First-principles data

At the r²SCAN level, an O atom (bonded to 1 In, 1 Ga and 1 Zn; 2.87 Å from the defect) at an O vacancy holding one H (charge +1; as H on metal; the missing O was bonded to 3 In; nearest metals In at 2.0 Å, In at 2.1 Å, In at 2.3 Å, Zn at 2.8 Å and Ga at 3.3 Å) in amorphous In-Ga-Zn oxide (In:Ga:Zn = 3:1:1) (remark: such values missed their lab check; a learned potential made the glass; includes a lasting rearrangement of the glass; the sign means little, as η is near 1) shows an oxygen-17 quadrupolar coupling C_Q of 4.96 MHz and an electric field gradient asymmetry parameter of 0.98.
At the r²SCAN level, an O atom (bonded to 3 Ga; to 2 Ga without the defect; 2.82 Å from the defect) at an O vacancy holding one H (charge +1; as H on metal; the missing O was bonded to 3 Ga; nearest metals Ga at 1.6 Å, Ga at 1.9 Å, Ga at 3.0 Å, Ga at 3.2 Å and Ga at 3.6 Å) in amorphous gallium zinc oxide with an atomic Ga:Zn ratio of 5:1 (remark: such values missed their lab check; a learned potential made the glass; includes a lasting rearrangement of the glass) shows an oxygen-17 quadrupolar coupling C_Q of 6.53 MHz and an electric field gradient asymmetry parameter of 0.77.
According to r²SCAN on HSE06 geometries, a complex of a N vacancy defect and B replacing Al in aluminum nitride (AlN) (charge 0, spin 1/2, about Cs symmetry, nucleus: Al with 3 N at 1.89 to 1.90 Å, 3.36 Å from the atom with the most spin) has a ²⁷Al nuclear quadrupole coupling constant (NQCC) of 8.21 MHz and an atomic spin population (Voronoi partitioning) of 0.054 electrons.
At the rev-vdW-DF2 level, the band of the Si-O stretch of O bonded to Hf and Si (mixed with the Hf-O stretch of O bonded to Hf and Si; one mode per cell) at the reacting site after the step O-H* + HfCl4 → O-HfCl3* + HCl on Si0.5Ge0.5(100), with OH on each dimer's Si and H on its Ge, on alternate sides of the row (1.2 nm² cell) (remark: not checked against measurements; one random arrangement of the alloy; the product may have lower forms) shows an infrared intensity I⊥ (per cell, field perpendicular to the surface plane) of 270 km/mol.
At the PBEsol level, monoclinic (P21/c) Hf0.5Zr0.5O2 with Ge on 3.12% of the cation sites and Ce on 3.12% of the cation sites (stress-free, one quasi-random Hf15Zr15GeCeO64 cell) (remark: not checked against measurements) shows a calculated energy band gap (counting any defect levels) of 2.20 eV.
According to PBEsol (partly with r²SCAN force constants) + T-matrix and Boltzmann transport, F replacing P in zinc-blende boron phosphide (charge state -1, 1 unpaired electron, off-center F, free-carrier scattering neglected, defect concentration 1×10²⁰ cm⁻³) (remark: the same calculation in r2SCAN missed its lab check on dopants that give free carriers; leaves out scattering by the defect's spin or reorientation; from a small supercell, whose images affect the defect strongly) has a phonon thermal conductivity at 300 K with the defect's mass mismatch but unchanged force constants of 424 W/m-K and a lattice thermal conductivity κL at 300 K including only the force-constant perturbation of the defect of 130 W/m-K.
At the r²SCAN + Landauer transport level, Ag substituting for Cu at the Σ5 (310)[001] symmetric tilt grain boundary in θ-CuAl2 (2.2 solutes per nm² of boundary) (remark: this method missed its lab check on pure metals' clean boundaries; may include another fault beside the boundary; may not be converged) shows a ΔRA relative to the clean boundary of 0.003 fΩ m², a resistance–area product (RA) of 0.506 fΩ m², a mean electron reflectivity of 31.9 % and an area-normalized Landauer conductance of 0.6303 ×10¹⁵ S/m².
According to PBE0-D3(BJ)//ωB97X-D3(BJ), gaseous Ru(CO)2(tBu-dad) (name: dicarbonyl(1,4-di-tert-butyl-1,4-diazabutadiene)ruthenium) (remark: not checked against measurements) has a vertical photodetachment energy of the anion of 1.81 eV.
At the BEEF-vdW on rev-vdW-DF2 geometries level, an ordered monolayer of the thiol C10H5F17S (R-SH → RS* + ½ H2, R = 1H,1H,2H,2H-perfluorodecyl) on pristine Re(0001) (1-molecule cell, 3.81 molecules/nm²) (remark: this kind of calculation missed its lab check; such changes were mostly too negative) shows a work-function modification Δϕ due to the coating of -0.26 eV.
According to rev-vdW-DF2, the reaction SiH2I2* → SiHI2* + H* on Si-terminated tetragonal MoSi2(112) precovered with 2.4 (CH3)3CN per nm² (supercell area of 1.65 nm²) (remark: not checked against measurements) has a reaction energy for separately adsorbed reactants and products of -1.01 eV.
At the optB88-vdW//rev-vdW-DF2 level, the decomposition of (CH3)3CNH2* into CH3C(CH2)(CH3)NH2* and H* over Ru(0001) with MeCp preadsorbed at 1.9 × 10¹⁴ cm⁻² (supercell area of 1.59 nm²) (remark: the same calculation in rev-vdW-DF2 missed its lab check on clean surfaces' barriers; any barrier to entering the layer is left out) shows an energy of the activated complex relative to the reactant in the gas phase of -0.41 eV.
According to RPBE + defect scattering theory, interstitial O next to a vacancy of Al in IrAl (Pm-3m) (remark: not checked against measurements; only metastable, as the same atoms are lower as a pair) has a residual resistivity per atomic percent in the dilute limit of 39.6 μΩ cm per at.%.
At the optB88-vdW on rev-vdW-DF2 geometries level, an ordered monolayer of the phosphonic acid C11H26NO3P (R-PO(OH)2 → RPO3H* + ½ H2, R = 11-aminoundecyl) on bare Rh(111) (3.22 molecules per nm², 1 per cell) (remark: not checked against measurements) shows a reaction energy per molecule relative to the uncoated surface and gas-phase molecules (negative = favorable) of -2.88 eV.
According to r²SCAN, F-43m InSb containing 2.3×10²⁰ cm⁻³ of Mg_In defects (1.56% of In sites) (neutral dopant in a periodic supercell, lattice parameters fixed at undoped r2SCAN+rVV10 values, -43m site symmetry) (remark: not checked against measurements) has a mean radius R1 of the first coordination shell of Mg of 2.778 angstrom, a Mg off-centering distance of 0.00 angstrom and a mean NN distance dNN of the replaced atom (undoped host) of 2.824 angstrom.
According to RPBE-D3//r²SCAN+rVV10, CoCp(CO)2 adsorbed on bare hexagonal La2O3(0001) (molecular adsorbate, areal density 0.83 nm⁻²) (remark: not checked against measurements) has an electronic adsorption energy ΔE_ads, exothermic negative of -0.46 eV.
At the transition-state theory with Eckart tunneling on r²SCAN-D4//ωB97X-D3(BJ) level, the gas-phase ligand metathesis Ti(CH3CH(CH3)O)4 + Si2H6 → TiH(CH3CH(CH3)O)3 + CH3CH(CH3)OSiH2SiH3 (remark: not checked against measurements) shows a decadic logarithm of the reaction rate constant in cm³ per molecule per second at 100 °C in the high-pressure limit of -23.0, a decadic logarithm of the reaction rate constant in cm³ per molecule per second at 200 °C in the high-pressure limit of -21.5, a decadic logarithm of the reaction rate constant in cm³ per molecule per second at 300 °C in the high-pressure limit of -20.5 and a decadic logarithm of the reaction rate constant in cm³ per molecule per second at 400 °C in the high-pressure limit of -19.8.